Calculated properties

MgO (space group Fm-3m) was studied in DFT (PBE), where its a-axis lattice constant equals 4.254 Å, its mass per unit volume equals 3.479 g/cm^3, its mean NN distance equals 2.127 Å and its closest interatomic contact involving magnesium equals 2.127 Å. In the lab, MgO (Fm-3m) shows a = 4.21 Å (face-centered cubic, single crystal) and a density of 3.58 g/cm³ (periclase, 298 K).